Simulation summary

monoclinic CaAu2F12 (C2, #5) | r2SCAN+rVV10 | Pugh's ratio B/G 2.57 | P-wave velocity V_P 2.41 km s⁻¹ | shear sound velocity 1.22 km s⁻¹ | mean sound velocity v_m 1.37 km s⁻¹ | Debye characteristic temperature 169 K | minimum lattice thermal conductivity κ_min 0.46 W/m-K